Simulation summary

Crystal	Symmetry	System	Functional	Remark	Result
quartz (SiO2)	P3221	Cu_Si, charge 0, spin 3/2, about C2 symmetry, nucleus: O with 1 Si at 1.63 Å and 1 Cu at 1.78 Å, 1.78 Å from the atom with the most spin, mean of 2 alike	r2SCAN on HSE06 geometries	in a test radical the isotropic part was over 25% off the all-electron value	isotropic ¹⁷O hyperfine coupling a -26.4 MHz; axial ¹⁷O hyperfine coupling b (A∥ = a + 2b) -12.6 MHz
monoclinic ZrHfO4	Pc	Ge_Hf, polar orthorhombic phase, Hf and Zr in alternate (001) planes, charge -1, spin 1/2, about C1 symmetry, nucleus: O with 1 Hf at 2.09 Å, 2 Zr at 2.10 to 2.22 Å and 1 Ge at 2.39 Å, 2.39 Å from the atom with the most spin	DD-PBE0 on HSE06 geometries	this charge is never the stable one	isotropic ¹⁷O hyperfine coupling a -25.1 MHz; axial ¹⁷O hyperfine coupling b (A∥ = a + 2b) -6.37 MHz; quadrupole coupling eQVzz/h of ¹⁷O -0.96 MHz; net spin on the atom (in its Voronoi cell) 0.046 electrons
sapphire (Al2O3)	-	(V_O + H_i) complex, charge 0, spin 1/2, about C1 symmetry, nucleus: O with 4 Al at 1.85 to 1.96 Å, 1.87 Å from the atom with the most spin	HSE	this charge is never the stable one	isotropic ¹⁷O hyperfine coupling a -42.6 MHz; axial ¹⁷O hyperfine coupling b (A∥ = a + 2b) -3.72 MHz; quadrupole coupling eQVzz/h of ¹⁷O 2.34 MHz; field-gradient asymmetry η 0.50; net spin on the atom (in its Voronoi cell) 0.030 electrons; net s spin on the atom (in its PAW sphere) 0.004 electrons
polar orthorhombic HfO2	Pca21	V_Hf, charge -1, spin 1/2, about C1 symmetry, nucleus: O with 4 Hf at 2.14 to 2.29 Å, 2.48 Å from the atom with the most spin	HSE	the state is in doubt; the electron may be partly the host's own	isotropic ¹⁷O hyperfine coupling a 0.14 MHz; axial ¹⁷O hyperfine coupling b (A∥ = a + 2b) -4.13 MHz; quadrupole coupling eQVzz/h of ¹⁷O -1.25 MHz; field-gradient asymmetry η 0.61; net spin on the atom (in its Voronoi cell) 0.021 electrons; net p spin on the atom (in its PAW sphere) 0.018 electrons
anatase TiO2	I41/amd	Ge on Ti's site, charge +1, spin 1/2, about Cs symmetry, nucleus: O with 1 Ge at 1.88 Å and 2 Ti at 1.93 to 2.04 Å, 2.64 Å from the atom with the most spin, mean of 2 alike	HSE	-	isotropic ¹⁷O hyperfine coupling a -7.37 MHz; axial ¹⁷O hyperfine coupling b (A∥ = a + 2b) -6.76 MHz; quadrupole coupling eQVzz/h of ¹⁷O -3.94 MHz; field-gradient asymmetry η 0.17; net spin on the atom (in its Voronoi cell) 0.036 electrons; net s spin on the atom (in its PAW sphere) 0.001 electrons
B4 ZnO	-	Ag_Zn, charge +1, spin 1, about Cs symmetry, nucleus: O with 4 Zn at 1.95 to 1.98 Å, 5.1 Å from the atom with the most spin, mean of 2 alike	PBEsol on HSE06 geometries	-	isotropic ¹⁷O hyperfine coupling a -0.90 MHz; axial ¹⁷O hyperfine coupling b (A∥ = a + 2b) -1.89 MHz; quadrupole coupling eQVzz/h of ¹⁷O -0.47 MHz; net spin on the atom (in its Voronoi cell) 0.024 electrons
monoclinic ZnGaInO4	P2/m	(Sn_In + V_Ga) complex, Ga and Zn ordered in rows, charge -1, spin 1/2, on the In site with 6 O at a mean 2.19 Å, about C1 symmetry, nucleus: O with 2 Zn at 1.97 to 1.98 Å and 1 Ga at 2.14 Å, with the most spin	DD-PBE0 on HSE06 geometries	-	isotropic ¹⁷O hyperfine coupling a -50.0 MHz; axial ¹⁷O hyperfine coupling b (A∥ = a + 2b) -129 MHz; quadrupole coupling eQVzz/h of ¹⁷O -14.4 MHz; net spin on the atom (in its Voronoi cell) 0.882 electrons
hafnon (HfSiO4)	-	V_Si, charge -1, spin 1/2, about C1 symmetry, nucleus: O with 1 Si at 1.63 Å and 2 Hf at 2.14 to 2.22 Å, 2.65 Å from the atom with the most spin	HSE	-	isotropic ¹⁷O hyperfine coupling a -6.96 MHz; axial ¹⁷O hyperfine coupling b (A∥ = a + 2b) -3.28 MHz; net spin on the atom (in its Voronoi cell) 0.017 electrons; net s spin on the atom (in its PAW sphere) 0.001 electrons; net p spin on the atom (in its PAW sphere) 0.014 electrons